When diffusion of the pair of substitutional Si and a vacancy on Ru sites along the Σ5 (210)[001] symmetric tilt grain boundary in CsCl-type RuAl is calculated with PBEsol (remark: not checked against measurements), the segregation energy referenced to the identical defect in bulk RuAl (negative values favor segregation) is -2.91 eV.